At the an optimally tuned hybrid (PBE-based) level, RhTeI (C2/m) shows an optimally tuned αSR of 18.1 % and a spatial spread of the Wannier orbital on which the hybrid functional is tuned of 3.49 Å². At the r²SCAN level, CaCr2P2 (I4/mmm) shows an E_form of -0.78 eV atom⁻¹. At the r2SCAN+U level, CoAs2O6 (P-31m) shows a magnetization M of 0.00 Bohr magnetons per atom. According to r²SCAN, FeAsS (P21/c) has a magnetization M of 0.00 Bohr magnetons per atom.